DFT results

At the r2SCAN+U level, monoclinic Ca3ZnNi4(SO4)8 (C2/m) shows a B_0 of 73 GPa. According to r2SCAN+rVV10, GdB (R-3m) has a ΔH_f of -0.41 eV per atom. At the r2SCAN+rVV10 level, Cd31Be8IrTe40 (P1) shows a theoretical density of 5.84 g/cm3, an E_hull (compound itself excluded from the hull) of 46 meV/atom, a cohesion energy of 2.71 eV per atom and a D(E_F) of 0.00 per eV per atom. At the r²SCAN level, hexagonal CeOs3B2 (P6/mmm) shows a ΔH_f of -0.40 eV per atom.